(110)-oriented La2NSeF surface [C2/m], 11.4 Å thick layer / HSE06 / γ_surf 0.83 J/m²
(001)-oriented Pt2Ni5 surface [I4/mmm], 12.0 Å thick layer / PBEsol / work function φ 5.69 eV
Pt4SSe6Te [Cm], neutral Pt monovacancy (site 3 of 4), 24-atom simulation cell / rVV10 / density of states N(E) averaged over approximately E_F ± 0.4 eV 0.484 states/eV per atom
ThSi2-type yttrium disilicide, Cd dopant on a Si site, substituted fraction x = 1/20 / PBEsol / density of states N(E) averaged over approximately E_F ± 0.4 eV 0.410 states/eV per atom